First-principles data

SCAN run on Ti3Co3Ge2Si [P-62m, #189], (0001)-plane biaxial strain: +1% finished: total magnetic moment per atom = 0.4 Bohr magnetons per atom
DFT-PBE run on FeCoAl2As2 [R-3m] finished: total magnetic moment per atom = 0.1 Bohr magnetons per atom
WC run on CoCuAl [Imma], at 12 GPa finished: total magnetic moment per atom = 0.3 Bohr magnetons per atom
DFT-PBEsol run on BaCaVO4 [I4mm], on the lattice of SrCaVO4 finished: total magnetic moment per atom = 0.1 Bohr magnetons per atom
WC run on Fe3Al [Fm-3m, #225] finished: total magnetic moment per atom = 1.4 Bohr magnetons per atom [experiment: saturation moment per atom = 1.3 μB]
DFT-PBEsol run on MoCrSb4 [P2/m, #10] finished: total magnetic moment per atom = 0.0 Bohr magnetons per atom
DFT-PBEsol run on RhCo [P3m1, #156], (0001)-plane biaxial strain: +1.2% finished: total magnetic moment per atom = 0.9 Bohr magnetons per atom
DFT-PBEsol run on cubic LaFeO3 (remark: doubtful) finished: total magnetic moment per atom = 0.5 Bohr magnetons per atom [experiment: LaFeO3 (orthorhombic perovskite, Pnma): saturation moment per atom = 0.0088 μB (single crystal, in a saturating field, weak ferromagnetic moment of canted antiferromagnet, bulk)]